clean TiN(100) surface, Cl atom (bonded to Ti of the surface; one of 2 alike) of intact adsorbed GaCl3, adsorbate coverage of 0.86 per nm² / r2SCAN+rVV10 (remark: partly dissociated, with a bond stretched by over 18%; at best metastable, as a reacted form is lower) / bond length between adsorbate Cl and surface Ti 2.45 angstrom / vertical position with respect to the top non-H surface atom prior to adsorption 2.4 angstrom